Calculated properties

| formula | symmetry | system | method | remark | result |
|---|---|---|---|---|---|
| Co | Fm-3m | Mn-O pair (Mn on Co's site and interstitial O), 108-site supercell, 3.09 Å apart, sharing 3 host neighbours, O beside 6 Co, parallel moments | r2SCAN meta-GGA | - | change in relaxation volume upon pair formation 0.1 Å^3; maximum host-atom displacement 0.17 Å; Bader charge on Mn 0.49 e; d_min(Mn-Co) 2.49 Å; off-center displacement of Mn 0.06 Å; Bader charge on O -1.16 e |
| Q³ α-cristobalite SiO₂(101) surface (4.9 SiOH nm⁻²) | - | band of the Hf-O stretch of OH bonded to Hf (mixed with the bend of OH bonded to Hf; the lower in wavenumber of 2 such; 2 modes per cell) at the reacting site before the step Hf-O-H* + HfCl4 → Hf-O-HfCl3* + HCl (earlier: HfCl4 binds at O-H and loses Cl as HCl, then H2O replaces the grafted group's Cl with OH, releasing HCl (three times)), 1.6 nm² cell | rev-vdW-DF2 | - | average length of the stretching bonds 2.028 Å |
| hydroxylated (0001) surface of α-Al₂O₃ with a bridging OH density of 15.3 nm⁻² | - | Ga atom (in C2H5Ga; bonded to C, and to 3 O of the surface) of the adsorbed product of the step O-H* + O-GaEt2* → (O)2GaEt* + C2H6 (earlier: GaEt3 binds at O-H and loses Et as C2H6), coverage 0.73 per nm² | PBEsol ΔSCF on r2SCAN+rVV10 geometries | its lab check passed, but had no case like this; its calibration, in a metal, may not carry over; the product may have lower forms | Ga 2p3/2 core-level binding energy (CLBE, from the surface's pre-adsorption vacuum level, aligned to one measured peak) 1120.86 eV |
| Al-for-Mo substitution at the CSL interface of tetragonal MoSi₂(110) and TiN(111) (N-terminated) | - | one solute atom per 0.71 nm², matched at 4:9 surface cells, rotated by 0.1°, TiN strained by 0.9% and 0.6% | DFT (PBEsol) | not checked against measurements; an idealized interface, with no sites tried inside the TiN; the solute relaxes over 1 Å off that site | minimum segregation energy over all sites, relative to a substitutional site in bulk MoSi₂ (negative if bound) -3.96 eV |
| Pca2₁ Hf₀.₅Zr₀.₅O₂ with 12.5% La on cation sites, compensated by vacancies on 3.12% of O sites | - | (111) film at 0% biaxial strain, one quasi-random Hf14Zr14La4O62 cell, uniform polarization reversal with oxygen crossing the cation planes, through Pbcm | r2SCAN meta-GGA | not checked against measurements; includes an atom's hop to another site | transition-state energy for polarization switching, relative to the initial polar state 182.5 meV per formula unit; energy difference between the reversed and initial states at fixed dopant positions 52.1 meV per formula unit; spontaneous polarisation along c, taken as half the switched charge 73.6 μC/cm2 |
| amorphous 1:4:1 indium-gallium-zinc oxide | - | O atom (bonded to 2 Ga and 1 Zn; 3.06 Å from the defect) at an O vacancy (charge +2; the missing O was bonded to 1 In, 2 Ga and 1 Zn; nearest metals In at 2.4 Å, Ga at 2.5 Å, Zn at 2.7 Å, Ga at 2.8 Å and Zn at 3.2 Å) | r2SCAN meta-GGA | not checked against measurements; a learned potential made the glass; includes a lasting rearrangement of the glass; without the cell's charged background, about 0.2 eV higher per unit of positive charge; with the core hole its sign may differ | initial-state contribution to the O 1s binding energy shift from the average over O atoms in the defect-free film -0.39 eV; O 1s binding energy shift in the initial-state approximation, relative to the same atom without the defect 0.02 eV |
| GeH₂(SiH₃)-SiH₃ + Br₂ reaction in water (Ge–Si bond oxidation, cluster model of SiGe) | - | 3 further explicit waters, etchant at 1 mol/L, one-step oxidation | PBE0-D3(BJ)/SMD//B3LYP-D4 | this method missed its lab check; the change with temperature is unreliable; ωB97M-V's barriers for Ge and SiGe are far above those from measured etch rates | base-10 logarithm of the per-bond Eyring rate in s⁻¹ at 80 °C and an etchant concentration of 1 mol L⁻¹ -0.6 |
| Ti substituting for Al at the Σ9 (221)[11̄0] symmetric tilt grain boundary in CsCl-type RuAl | - | one solute atom per 0.80 nm² | RPBE | not checked against measurements; the fracture surfaces are metastable | change in ideal work of separation per segregant atom, Rice-Wang thermodynamic model, segregant at its most favourable site on either fracture surface (negative if embrittling) -0.05 eV |
| substitutional N on the O site near the interface of SiO₂ on the polar faces of GaN | - | 0.7 Å into the amorphous SiO2 from interface 1, the Ga face, (0001), of GaN against SiO2, at a site bonded to 2 Ga + 1 Si | HSE06 hybrid DFT | one site in one model; shallow levels aren't counted | most stable defect charge state with the Fermi energy at the valence-band maximum of GaN 1 e; q(EF = E_CBM), GaN -1 e |
| reaction Al(CH3CH(CH2)CH3)2(Me-amd)* → Al(CH3CH(CH2)CH3)2* + Me-amd* on Al-terminated Ni2Al3(10-11) | - | Me-amd: N,N'-dimethylacetamidinate | harmonic transition-state theory on RPBE//rev-vdW-DF2 | - | log10 k_fwd (s⁻¹) at 200 °C 12.3; log10 k_fwd (s⁻¹) at 300 °C 12.7; log10 k_fwd (s⁻¹) at 400 °C 13.0; log10 kb (s⁻¹ per site, unit coverages) at 300 °C 3.8; log10 of the probability of reaction per surface impingement from the gas at 300 °C -7.0 |
| interstitial Cl in amorphous InGaZnO4 | - | at a site where it rests at charge -1 as a chloride ion, with Cl bonded to Zn at 2.39 Å, Ga at 2.57 Å, In at 2.57 Å, Fermi level at the conduction band minimum, against ½Cl2 | HISS | a learned potential made the glass; not checked against measurements; one site in one model | charged-state formation energy (q = -1) -0.29 eV |
| aqueous conversion of [RuO2(H2PO4)(OH)(H2O)] (trigonal bipyramidal, singlet, ligand bound by 1 phosphoryl O, protonated at phosphoryl O ×2) to [RuO(HPO4)(OH)2] (square pyramidal, singlet, ligand bound by 2 phosphoryl O, protonated at phosphoryl O) | - | balanced by liquid water; ligand, in any protonation state: phosphate | ωB97M-V/SMD//B3LYP-D4 with no outer waters | not checked against measurements; a closed shell was kept, though an open one is lower | standard Gibbs energy difference (products − reactants) at 25 °C 4.9 kJ mol⁻¹ |
| NH₂- and H-passivated Si(100)-2×1 with one of each per dimer, lined up on opposite sides of the dimer row | - | reaction N-H* + Ti(NMe2)4 → N-Ti(NMe2)3* + HNMe2 (first ligand exchange), 1.18 nm² cell | transition-state theory on HSE06-D3(BJ)//r2SCAN+rVV10 with a ωB97M-V cluster correction | r2SCAN+rVV10 missed its lab check on barriers | log_10 k(100 °C) for barrier crossing by the adsorbed reactant (k in s⁻¹) 5.3; log_10 k(200 °C) for barrier crossing by the adsorbed reactant (k in s⁻¹) 6.9; log_10 k(300 °C) for barrier crossing by the adsorbed reactant (k in s⁻¹) 8.0; log_10 k(400 °C) for barrier crossing by the adsorbed reactant (k in s⁻¹) 8.7 |
| pristine platinum (111) substrate | - | Cl atom (in Cl3Ti; bonded to Ti) of the adsorbed product of the step TiCl4 → TiCl3* + Cl*, coverage 0.94 per nm² | RPBE ΔSCF on r2SCAN+rVV10 geometries | not checked against measurements; the program warned about the relaxation's electronic state; the product may have lower forms | BE(Cl 2p3/2) + Φ(adsorbate-free surface) − BE(Cl 2p3/2, Cl bonded to Ti in TiCl₄ gas) -2.35 eV |
| bare GaN(10-10) | - | O atom (in HO2; bonded to O, and to Ga of the surface) of reacted H2O2 (split into HO2 (on Ga) and H (on N)), coverage 1.01 per nm² | r2SCAN on r2SCAN+rVV10 geometries | other products may be lower; less sure, as electrons probably drifted into a level that the hole pulls down | Bader charge on core-ionised O, counting the hole's positive charge -0.32 e; increase in the adsorbate's Bader electron population with the core hole (an overestimate of the charge transfer) 0.57 |
| a single Ti adatom at a B step (with a triangular microfacet) of Rh(111) | - | - | transition-state theory on PBEsol | the same calculation in r2SCAN+rVV10 missed its lab check on barriers | hopping rate per path along the step edge, at its foot, at 25 °C 3.2e+09 s⁻¹; hopping rate per path along the step edge, at its foot, at 100 °C 1.1e+10 s⁻¹; hopping rate per path along the step edge, at its foot, at 250 °C 4.3e+10 s⁻¹ |